Simulation summary

Crystal, Symmetry, Method, Colour CIELAB (L*), Colour CIELAB (a*), Colour CIELAB (b*), Colour CIELAB (C*)
W5Mo, C2/m, r2SCAN, 80, -1, 3, 3
ScTi2AuN, P4/mmm, r2SCAN, 77, -1, 0.00, 1